Computed values

formula & space group & case & theory & remark & result \\
\hline
HfTi5 & P-62m & - & DFT-r2SCAN & - & average Bader charge of Ti 0.26 e \\
LiNbO3-type ZnTiO3 & R3c & interstitial Ti & DD-RSH-CAM & - & charge-state transition level (+3/+4) referenced to the VBM 3.83 eV; charge-state transition level (+3/+4) under the CBM 1.85 eV; charge-state transition level (+2/+3) referenced to the VBM 4.18 eV \\
C$_{15}$H$_8$OCl$_4$ & P1, No. 1 & - & r2SCAN+rVV10 shifted to the HSE06 gap & - & Abbe number 7.4 \\
HgCs$_2$O$_2$ & I4/mmm, No. 139 & - & r2SCAN+rVV10 & - & size of the Hg NMR quadrupolar coupling C$_Q$ 766 MHz; position of the highest-frequency peak in the mercury NQR spectrum 383 MHz \\
Ir$_2$InO$_6$ & P2$_1$/m, No. 11 & 193Ir Mössbauer spectrum & DFT-r2SCAN & - & quadrupolar splitting for Ir -4.05 mm/s; Ir-site V$_{zz}$ -25.4 ×10²¹ V/m²; EFG asymmetry parameter η at the Ir site 0.45 \\
ScRu2 & P63/mmc & neutral Sc vacancy, Sc-rich & DFT-r2SCAN & ends as Ru on Sc's site beside a vacancy of Ru & formation enthalpy 3.94 eV \\
Zr$_2$N$_2$Se & P6$_3$/mmc, No. 194 & oxygen incorporated on the nitrogen sublattice ($\mathrm{O_{N}}$), defect formation energy minimized over growth conditions & r2SCAN with HSE06 band edges & further charges may be stable; Its formation energy is below zero at every Fermi level, so either the crystal takes up this defect in bulk, or a competing phase that would limit it isn't listed & formation energy at the VBM for charge state 0 -0.17 eV \\
Aurivillius-phase W$_2$Bi$_2$O$_9$ & Pbcn, No. 60 & bismuth-on-tungsten antisite defect ($\mathrm{Bi_{W}}$), defect formation energy minimized over growth conditions & r2SCAN with HSE06 band edges & - & formation energy at the VBM for charge state +2 3.18 eV; formation energy at the VBM for charge state 0 4.22 eV; formation energy at the VBM for charge state -1 4.93 eV \\
cubic ZrB$_{12}$ (111) with a cubic YPd$_3$ (111) overlayer & - & - & r2SCAN+rVV10 & the work of separation and contact potential missed their lab checks & Φ(YPd$_3$) − Φ(ZrB$_{12}$) -1.34 eV \\
kermesite (Sb$_2$OS$_2$) & P-1, No. 2 & vanadium incorporated on the antimony sublattice, Wyckoff position 2i (0.04, 0.67, 0.13), at the chemical potential limit that most favours the defect & r2SCAN+rVV10 with HSE06 band edges & further charges may be stable & defect formation energy at mid-gap 1.46 eV \\
SnMg$_{30}$CuO$_{32}$ & P4/mmm, No. 123 & - & DFT-r2SCAN & - & magnetic moment 0.00 Bohr magnetons per atom \\
WFeNiIr & I-4m2 & - & DFT-r2SCAN & - & W-site V$_{zz}$ 0.73 ×10²¹ V/m² \\
Pt$_8$IrFe$_2$ & C2/m, No. 12 & - & DFT-r2SCAN & - & Ir-site V$_{zz}$ -2.17 ×10²¹ V/m²; EFG asymmetry parameter η at the Ir site 0.15; size of the Ir NMR quadrupolar coupling C$_Q$ 42.8 MHz; position of the highest-frequency peak in the iridium NQR spectrum 21.5 MHz \\
Ir$_4$CaSi$_2$ & P4$_2$/mnm, No. 136 & - & DFT-r2SCAN & - & size of the Ir NMR quadrupolar coupling C$_Q$ 313 MHz; position of the highest-frequency peak in the iridium NQR spectrum 157 MHz \\
Yb$_2$Ra$_3$O$_5$Te & P4/mmm, No. 123 & - & DFT-r2SCAN & - & average QTAIM atomic volume of Ra 28.4 Å3; average QTAIM atomic volume of Yb 13.3 Å3; average QTAIM atomic volume of O 15.6 Å3; average QTAIM atomic volume of Te 47.7 Å3 \\
junction between In$_x$Al$_{1-x}$N (x = 0.3125) and GaN (substrate: GaN(10−10)) & - & - & HSE06 with spin–orbit coupling & the electron barrier from the first layer into the second missed its lab check & theoretical E$_g$(In$_{0.3125}$Al$_{0.6875}$N) 3.229 eV \\
RbTeF$_6$ & R-3m, No. 166 & - & DFT-r2SCAN & - & valence-band hole effective mass within the ab plane 21 mₑ \\
In$_2$Ti & P4/mmm, No. 123 & - & DFT-r2SCAN & - & Θ$_{CW}$ 271 K \\
AuCs$_3$Cl & P2$_1$/m, No. 11 & - & r2SCAN+rVV10 & - & plasma frequency 0.20 eV; root-mean-square Fermi velocity 1.33 ×10⁵ m/s; smallest intraband plasma frequency 0.17 eV; highest plasma frequency ω$_p$ in any direction 0.25 eV \\
VZrS$_4$ & C2/m, No. 12 & - & r2SCAN+rVV10 & - & elastic stiffness C44 37.9 GPa \\
ZrO2 & Pca21 & interstitial Ti, in the growth that favours it most & r2SCAN with HSE06 band edges & further charges may be stable & defect formation energy at mid-gap 0.33 eV \\
IrNi$_3$La$_2$Ge$_4$ & P-4m2, No. 115 & 193Ir Mössbauer spectrum & DFT-r2SCAN & - & quadrupolar splitting for Ir -1.12 mm/s; Ir-site V$_{zz}$ -7.28 ×10²¹ V/m²; EFG asymmetry parameter η at the Ir site 0.00 \\
Bi$_2$SrBaO$_6$ & P2$_1$, No. 4 & - & r2SCAN with spin–orbit coupling & The undoped crystal's own electrons and holes change the coefficient by 10 μV/K or more up to 10¹⁸ per cm³ at 600 K and up to 10¹⁹ at 900 K, and the second set's often at heavier doping and lower temperature too. Those values, of which some even have their sign reversed, hang on the gap, and on giving electrons and holes the same relaxation time. r2SCAN usually makes a gap too narrow. HSE06 gives these bands a gap of 1.01 eV & intrinsic S(300 K) along the σ$_{max}$ axis -406 μV K⁻¹; undoped Seebeck coefficient along the second-best conducting direction at 300 K -30 μV K⁻¹; undoped Seebeck coefficient along the second-best conducting direction at 600 K -17 μV K⁻¹ \\
HfCa$_2$O$_4$ & Pbam, No. 55 & interstitial oxygen ($\mathrm{O_{i}}$) & r2SCAN with HSE06 band edges & further charges may be stable & charge-state transition level (-2/0) referenced to the VBM 2.23 eV; charge-state transition level (-2/0) under the CBM 3.23 eV \\
cubic TiRu (111) deposited on trigonal SrMg$_2$Bi$_2$ (0001) & - & - & r2SCAN+rVV10 with HSE06 band edges & this method failed a lab check: a barrier's change between two metals on one substrate & p-type barrier height 0.01 eV \\
La$_2$Si$_2$O$_7$ & P2$_1$/c, No. 14 & electrons in the conduction band & HSE06 with spin–orbit coupling & - & maximum PF/τ at 300 K 4.1 ×10¹⁰ W/(m K² s) \\
AuRh$_3$Y$_4$ & P4/mmm, No. 123 & - & DFT-r2SCAN & - & Au-site V$_{zz}$ 1.90 ×10²¹ V/m²; EFG asymmetry parameter η at the Au site 0.00; size of the Au NMR quadrupolar coupling C$_Q$ 25.2 MHz; position of the highest-frequency peak in the gold NQR spectrum 12.6 MHz \\
AlInCu$_2$Se$_2$S$_2$ & P1, No. 1 & - & DFT-r2SCAN & - & square root of the per-axis mean-square displacement (MSD) of Cu at 0 K 0.054 Å; square root of the per-axis mean-square displacement (MSD) of In at 0 K 0.041 Å; square root of the per-axis mean-square displacement (MSD) of Al at 0 K 0.052 Å; square root of the per-axis mean-square displacement (MSD) of Se at 0 K 0.042 Å; square root of the per-axis mean-square displacement (MSD) of S at 0 K 0.050 Å \\
AuRb$_2$BrF$_8$ & Immm, No. 71 & - & DFT-r2SCAN & - & size of the Au NMR quadrupolar coupling C$_Q$ 246 MHz; position of the highest-frequency peak in the gold NQR spectrum 124 MHz \\
Al$_4$AuBa$_2$Ge$_3$ & P-4m2, No. 115 & 197Au Mössbauer spectrum & DFT-r2SCAN & - & quadrupolar splitting for Au -2.60 mm/s; Au-site V$_{zz}$ -24.5 ×10²¹ V/m²; EFG asymmetry parameter η at the Au site 0.00 \\
HgCu$_2$S & I-42d, No. 122 & - & DFT-r2SCAN & - & size of the Hg NMR quadrupolar coupling C$_Q$ 31.7 MHz; position of the highest-frequency peak in the mercury NQR spectrum 15.9 MHz \\
Sc$_2$Pr$_2$BaO$_7$ & P4$_2$/mnm, No. 136 & praseodymium-on-barium antisite defect ($\mathrm{Pr_{Ba}}$), defect formation energy minimized over growth conditions & r2SCAN with HSE06 band edges & further charges may be stable & defect formation energy at mid-gap -0.94 eV \\